Calculations on strontium zinc tungstate (Sr₂ZnWO₆) (I4/m) with HSE06+BSE yield a binding energy of the lowest direct exciton of 1.254 eV, an energy of the lowest bright exciton of 3.820 eV, an onset of strong absorption (10 per μm) of 3.708 eV, a reflectance at 589 nm of 13.46 % and a refractive index at 589 nm of 2.159.